Calculated properties

substitutional phosphorus on the selenium sublattice of an unsupported 2H-WSe2 monolayer at 2% tensile biaxial strain
functional: r2SCAN+rVV10
remark: such values missed their lab check
(1-/0) level relative to the valence band maximum: 0.59 eV
(1-/0) level's depth below the conduction band minimum: 0.87 eV
ε(0/-1) vs. vacuum: -4.85 eV

zinc-blende Si0.5Ge0.5, hydrogen–carbon defect pair (H_i–C_Si), ordered compound, not a random alloy, M_tot(q = 0) = 1 μB, M_tot(q = -1) = 0 μB, q = -1 in a local, not global, energy minimum
functional: DD-r2SCAN
remark: the same atoms are lower as another defect
(1-/0) level relative to the valence band maximum: 0.88 eV
(1-/0) level's depth below the conduction band minimum: 0.22 eV

rutile GeO2 in P42/mnm, Ta on Ge's site, in its lowest form at each charge
functional: HSE06
remark: not checked against measurements
(0/1+) level relative to the valence band maximum: 3.66 eV
dε(+1/0)/dP, referenced to the VBM: 4 meV/GPa
pressure coefficient of the (+1/0) transition level relative to the conduction band, as depth below the CBM: 48 meV/GPa

ZnO, vacancy–silver defect pair (V_O–Ag_Zn), most favourable atomic arrangement for each defect charge
functional: r²SCAN
remark: not checked against measurements
(1-/1+) level relative to the valence band maximum: 0.60 eV
dε(+1/-1)/dP, referenced to the VBM: -42 meV/GPa
pressure coefficient of the (+1/-1) transition level relative to the conduction band, as depth below the CBM: 52 meV/GPa

MgZnSe2 in P-4m2, Ta on Mg's site, an ordered alloy
functional: G0W0@r2SCAN + r2SCAN+rVV10 relaxation energies
remark: spin-orbit coupling matters here, and is left out; less sure for a partly filled d or f shell; an unsure finite-size correction; the host's gap may be too narrow; not converged with the cell's size; not checked against measurements
(2+/3+) level relative to the valence band maximum: 0.99 eV

α-Al2O3, hydrogen–hafnium defect pair (H_i–Hf_Al), most favourable atomic arrangement for each defect charge
functional: DD-r2SCAN
remark: not checked against measurements
(1-/0) level relative to the valence band maximum: 8.71 eV
dε(0/-1)/dP, referenced to the VBM: 15 meV/GPa
pressure coefficient of the (0/-1) transition level relative to the conduction band, as depth below the CBM: 35 meV/GPa

rutile SnO2 in P42/mnm, C on O's site, net spin 0 μB at charge 0 and 1 μB at charge -1
functional: r²SCAN
remark: one charge is never the lowest (negative U); a lower electronic state was found; this method missed its lab check
(1-/0) level relative to the valence band maximum: 1.20 eV
(1-/0) level's depth below the conduction band minimum: 0.58 eV

cubic ordered In0.75Al0.25As in P-43m, no. 215, platinum on the aluminum site, ordered phase of the alloy
functional: HSE06
remark: spin-orbit coupling matters here, and is left out; less sure for a partly filled d or f shell; a lower state may be missing
(0/1+) level relative to the valence band maximum: 0.35 eV
(0/1+) level's depth below the conduction band minimum: 0.69 eV
(1-/0) level relative to the valence band maximum: 0.85 eV
(1-/0) level's depth below the conduction band minimum: 0.19 eV

cubic ordered Mg0.25Zn0.75Se in P-43m, no. 215, chromium on the zinc site, ordered phase of the alloy
functional: r2SCAN with HSE06 band edges
remark: less sure for a partly filled d or f shell; the host's gap may be too narrow; this method missed its lab check
(0/1+) level relative to the valence band maximum: 0.92 eV
(0/1+) level's depth below the conduction band minimum: 1.72 eV
(1-/0) level relative to the valence band maximum: 2.21 eV
(1-/0) level's depth below the conduction band minimum: 0.43 eV

excess Rh atom in non-crystalline CaMgSi2O6, averaged over the lowest-energy site in each cell
functional: PBEsol on r2SCAN geometries
remark: not checked against measurements; a learned potential made the glass
(2+/3+) level relative to the valence band maximum: 1.42 eV
(1-/0) level relative to the valence band maximum: 2.29 eV

ZnSe, iron on the zinc site, most favourable atomic arrangement for each defect charge
functional: r²SCAN
remark: not checked against measurements
(0/1+) level relative to the valence band maximum: 0.43 eV
dε(+1/0)/dP, referenced to the VBM: -16 meV/GPa
pressure coefficient of the (+1/0) transition level relative to the conduction band, as depth below the CBM: 82 meV/GPa
measured: ZnSe (F-43m): defect level above the valence band 1.1 eV (for Fe, donor (0/+), substitutional on cation site)

cubic Y2O3, manganese on the yttrium site, Y site with O coordination number 6 and average bond distance 2.28 Å, supercell moment 3 μB for charge +1, 4 μB for charge 0
functional: DD-r2SCAN
(0/1+) level relative to the valence band maximum: 2.37 eV
(0/1+) level's depth below the conduction band minimum: 4.44 eV